We ran r²SCAN on TiNi4As2 (space group P42/mnm) and found that its highest magnetic moment on any atom is 0.33 μ_B, its volume magnetization μ0M is 0.10 T, its magnitude of the spin polarization at the Fermi level is 6 % and its lowest energy among non-FM spin configurations, referenced to FM is 5 meV per magnetic atom.
We ran r²SCAN on a P interstitial defect (P(i)) in V5C2 (space group C2/c, #15) (remark: with one C atom pushed out of its site, with the framework broken) and found that its E_bind (single P interstitial) is 0.99 eV.
When SrRuO4 (space group I41/a) is calculated with r²SCAN, the αV/3 at 300 K (r2SCAN, full QHA) is 9.3 10⁻⁶/K and the absolute ratio of negative- to positive-Grüneisen mode contributions to thermal expansion at 300 K, calculated with r²SCAN is 10 %.
We ran HSE06 on Ca3Bi2Ge3O12 (space group P2_1/m, #11) and found that its atomic volume is 15.1 A^3/atom.
We ran r²SCAN+rVV10 on Sr3BiBr3 (space group Pm-3m, #221) and found that its volumetric mass density is 4.44 g/cm^3, its formation energy with respect to competing phases is 40 meV atom⁻¹ and its cohesive energy of the solid is 3.78 eV per atom.
We ran the study of doping limits (r²SCAN, against HSE06's band edges) on monoclinic Cu2GeS3 and found that its E_CBM − E_pin for n-type doping is 0.33 eV, its p-type pinning energy relative to the VBM is -0.33 eV and its lower of the n-type and p-type doping limits is -0.33 eV.
When chalcopyrite Ga2AsP(001) is calculated with r²SCAN+rVV10, the E_surf is 1.25 J m⁻².
When the (101) surface of LaGaTe2 (space group Cmcm) is calculated with r²SCAN+rVV10, the electron work function is 3.29 eV.
When CaGd2Te4 (space group P2/m, #10) is calculated with r²SCAN, the highest magnetic moment on any atom is 7.03 μ_B, the volume magnetization μ0M is 0.00 T and the lowest energy among non-FM spin configurations, referenced to FM is -1 meV per magnetic atom.
We ran r²SCAN on SrZnOSe (space group P6_3mc, #186) and found that its shear modulus μ is 31 GPa and its tensile modulus is 79 GPa.
We ran r²SCAN+rVV10 on NaV6Se8 (space group R-3, #148) and found that its highest magnetic moment on any atom is 1.60 μ_B, its volume magnetization μ0M is 0.00 T, its magnitude of the spin polarization at the Fermi level is 0.00 % and its lowest energy among non-FM spin configurations, referenced to FM is -84 meV per magnetic atom.
We ran r²SCAN+rVV10 on Ag2HgSnTe3S (space group Cm) and found that its enthalpy of formation is -0.17 eV per atom.
We ran r²SCAN on MgMn6Sn6 (space group P6/mmm, #191) and found that its volumetric mass density is 7.14 g/cm^3, its formation energy with respect to competing phases is 25 meV atom⁻¹, its cohesive energy of the solid is 3.18 eV per atom and its density of states at the Fermi level is 0.41 per eV per atom.
When KNaLaNbO5(001) (space group P4/nmm, #129) is calculated with r²SCAN, the E_surf is 0.62 J m⁻².
When β-LiVO(AsO4) is calculated with r²SCAN+U, the enthalpy of formation is -2.08 eV per atom.
We ran r²SCAN+rVV10 on ZrSBr (space group Pmmn, #59) and found that its enthalpy of formation is -1.76 eV per atom.
When chalcopyrite CuAlS2 (space group I-42d) is calculated with derived from HSE06, and from the study of doping limits (r²SCAN, against HSE06's band edges), the energy span from the hole-doping limit to the electron-doping limit is 1.95 eV.
When TaRu5Si4 (space group P4/mmm, #123) is calculated with r²SCAN, the net magnetic moment μ is 0.00 μB/atom.
When a neutral missing O atom (v(O)) in NaErTi2O6 (space group Pmn2_1, #31) is calculated with r²SCAN (remark: 4f moments left out), the change in total supercell magnetisation on introducing a vacancy is 1.47 μ_B.
When interstitial C in CsSmSiS4 (space group P212121) is calculated with r²SCAN+rVV10 (remark: 4f moments left out), the effective volume of one added carbon atom is 12.2 Å3 and the change in the cell's net magnetic moment due to a single carbon interstitial is 0.00 μ_B.
We ran r²SCAN+rVV10 on Cu4S3I (space group P3m1, #156) and found that its atomic volume is 18.8 A^3/atom.
When Mg5SeS4(001) (space group I4/mmm, #139) is calculated with r²SCAN+rVV10, the E_surf is 0.53 J m⁻².
When LuWN2 (space group Pnma, #62) is calculated with r²SCAN, the volumetric mass density is 13.95 g/cm^3, the formation energy with respect to competing phases is -11 meV atom⁻¹, the cohesive energy of the solid is 6.73 eV per atom and the density of states at the Fermi level is 0.05 per eV per atom.
When Y2Cl3 (space group C2/m, #12) is calculated with vdW-DF3-opt2, the enthalpy of formation is -2.09 eV per atom.